Computed values

I41md NbP(001) on P21 HfZrO4(001) [ferroelectric hafnia (100)] by r2SCAN+rVV10 => minimum atom–atom distance between film and substrate 2.01 Å, interfacial dipole energy -0.08 eV
film of Ni3Sn4 on O-terminated diamond(100) by r2SCAN => interface energy per unit area -1.70 J/m^2
Cr(110)/spinel-structured MgGa2O4(001) by r2SCAN+rVV10 (remark: this method failed a lab check: a work of adhesion's change between two substrates) => work of separation (WoS) 1.58 J/m^2, work of adhesion W_ad (at most 2γ_metal) 1.58 J/m^2, wetting angle 120 degrees
Bi in place of Ge at the interface of NiGe(001) on Ge(001), 1.03×10¹⁴ per cm² by r2SCAN (remark: the Fermi level reaches a band edge; an idealized interface; this method failed its lab check) => ΔΦ_Bn (doped − undoped) -0.01 eV
Pnma MoO3(100) with a P-62m CaAgP(10-10) overlayer by r2SCAN+rVV10 => work of interfacial separation 1.32 J/m^2, minimum atom–atom distance between film and substrate 1.68 Å, interfacial dipole energy -3.70 eV
GaN/amorphous Sc0.7Nb0.3O1.8 interface by dielectric-dependent PBE0 (remark: a learned potential made the glass) => computed gate dielectric bandgap 5.448 eV
F-43m ZnS(100)/F-43m CuCl(100) junction, fit 2 by r2SCAN+rVV10 with dielectric-dependent hybrid r2SCAN band edges (remark: not checked against measurements) => valence band discontinuity ΔE_v (positive if higher in ZnS) -1.14 eV, conduction band discontinuity ΔE_c (positive if higher in ZnS) -0.23 eV
Al substituting for Ga or In at the In0.25Ga0.75As/GaAs(001) interface, 1.56 × 10¹⁴ atoms per square centimeter by r2SCAN => interface segregation energy with respect to a bulk-like site in GaAs -0.03 eV, interface segregation energy with respect to a bulk-like site in In0.25Ga0.75As 0.00 eV, site-energy difference ΔE (In0.25Ga0.75As interior − GaAs interior) -0.04 eV, band offset shift (In0.25Ga0.75As − GaAs) 0.00 eV
I4/mmm Sr4As2O(001) on F-43m AlAs(110) by r2SCAN+rVV10 => work of interfacial separation 0.53 J/m^2, minimum atom–atom distance between film and substrate 2.56 Å, interfacial dipole energy -1.03 eV
film of Hf2Ni on AlGaN2(0001) by r2SCAN => interface energy per unit area -1.32 J/m^2
P-3m1 SrZn2As2(10-11) with a P4mm BaTiO3(100) overlayer by r2SCAN+rVV10 => work of interfacial separation 1.20 J/m^2, minimum atom–atom distance between film and substrate 2.29 Å, interfacial dipole energy 0.01 eV
interface of β-(Al0.75Ga0.25)2O3 with β-(Al0.125Ga0.875)2O3 grown on β-Al1.25Ga0.75O3(001) by a dielectric-dependent hybrid + SOC => conduction band discontinuity ΔE_c (positive if higher in β-(Al0.125Ga0.875)2O3) -1.226 eV, computed energy gap of β-(Al0.75Ga0.25)2O3 6.972 eV, computed energy gap of β-(Al0.125Ga0.875)2O3 5.494 eV